Computed values

DFT (PBEsol) run on BaNiF6 [R-3m], (11-20) surface, 7.3 Å film finished: surface energy = 0.21 J/m2
PET-OMat-S (machine-learned potential) run on LiSrBi [Pnma], (100) surface, 16.2 Å film (remark: doubtful: the cells may differ in a second way, such as a distortion that only some of them made, so their differences needn't come from the stated change) finished: surface energy = 0.69 J/m2
PET-OMat-S (machine-learned potential) run on Ni3Bi2Te2 [C2/m], (110) face, 11.3 Å thick film finished: surface energy = 0.53 J/m2
HSE06 hybrid DFT run on Mg2AuAg [Fm-3m], (110) surface, 6.9 Å film (remark: doubtful: it includes the strain energy of another functional's geometry) finished: surface energy = 0.89 J/m2
r2SCAN meta-GGA run on PtB (platinum monoboride) [P-3m1], (11-20) face, 9.2 Å thick film finished: surface energy = 1.89 J/m2
mBEEF run on MgZrPd2 [P4/mmm], (110) face, 6.8 Å thick film (remark: doubtful: it includes the strain energy of another functional's geometry) finished: surface energy = 1.20 J/m2
rev-vdW-DF2 run on BaSrPt [P3m1], (11-20) face, 4.4 Å thick film (remark: doubtful: it includes the strain energy of another functional's geometry) finished: surface energy = 0.60 J/m2
HSE06 hybrid DFT run on Hf2Ni2Zn3 [C2/m], (100) surface, 4.1 Å film (remark: doubtful: it includes the strain energy of another functional's geometry) finished: surface energy = 1.90 J/m2
PET-MAD-S 1.6 (machine-learned potential) run on Ca2LaCu [P4mm], (110) face, 7.6 Å thick film finished: surface energy = 0.63 J/m2
r2SCAN meta-GGA run on KH2MnPO5 [Pmn21], (100) surface, 11.3 Å film (remark: not the ground state) finished: surface energy = 0.52 J/m2
mBEEF run on ordered Mg0.5Zn0.5La [P4/mmm], (110) face, 10.7 Å thick film (remark: doubtful: it includes the strain energy of another functional's geometry) finished: surface energy = 0.76 J/m2
PET-OMat-S (machine-learned potential) run on Sr2Ni2As2N [C2/m], (010) surface, 9.9 Å film finished: surface energy = 0.86 J/m2
HSEsol run on Ti3Ru [Immm], (100) face, 9.2 Å thick film (remark: doubtful: it includes the strain energy of another functional's geometry) finished: surface energy = 2.72 J/m2
vdW-DF-C09 run on CoSn2 [I4/mcm], (101) surface, 8.2 Å film (remark: doubtful: it includes the strain energy of another functional's geometry) finished: surface energy = 1.12 J/m2
DFT-LDA run on In2S3 [R-3c], (11-20) surface, 6.6 Å film (remark: doubtful: it includes the strain energy of another functional's geometry) finished: surface energy = 0.60 J/m2
r2SCAN meta-GGA run on NiCu [Pnma], (100) face, 3.5 Å thick film (remark: doubtful) finished: surface energy = 2.06 J/m2